Q: What does PBEsol give for SnPbMg2SeTe3 [Pm] (remark: doubtful)?
A: The static dielectric constant κ is 18.0.

Task: estimate the PBEsol result for Sc2MgO4 [R3m].
Answer: static dielectric constant κ 20.5

Task: estimate the r2SCAN result for Mg3Zn3S2Te3Se [Cm] (under uniaxial strain of +1% in the [010] direction).
Answer: static dielectric constant κ 8.8

Q: What does r2SCAN+D3(BJ)-ATM give for MgZn5GeO8 [Immm]?
A: The static dielectric constant κ is 14.8.

Q: What does r2SCAN+D3(BJ)-ATM give for Rb3K3OTe2 [Fmm2]?
A: The static dielectric constant κ is 8.6.

Q: What does PBEsol give for B2S3 [Cmc2_1] (under uniaxial strain of +1% in the [100] direction)?
A: The static dielectric constant κ is 8.6.

Q: What does PBEsol give for SrSiSO6 [P312]?
A: The static dielectric constant κ is 9.7.

Task: estimate the r2SCAN result for LaPbO2Br [I4mm].
Answer: static dielectric constant κ 17.1

Task: estimate the PBEsol result for ferroelectric LiNbO3 [R3c].
Answer: static dielectric constant κ 38.6
Measurements on it find a static permittivity of 28 (single crystal, along polar axis).

Task: estimate the r2SCAN result for La3Tl3S3TeSe2 [Cm].
Answer: static dielectric constant κ 21.2

Q: What does r2SCAN give for RbTaSCl4 [C2] ((010)-plane biaxial strain: -2%)?
A: The static dielectric constant κ is 6.2.

Q: What does PBEsol give for Ga3PAs2 [Imm2] (remark: doubtful)?
A: The static dielectric constant κ is 14.7.

Q: What does PBEsol give for Ca2SnTe3 [Immm] (remark: doubtful)?
A: The static dielectric constant κ is 39.5.

Task: estimate the r2SCAN result for Ba3Sr3Te2Se4 [C2].
Answer: static dielectric constant κ 13.0

Task: estimate the r2SCAN result for Rb3LuBr6 [R-3].
Answer: static dielectric constant κ 5.8

Q: What does PBEsol give for K2NaSbS2Se2 [Fmm2]?
A: The static dielectric constant κ is 9.0.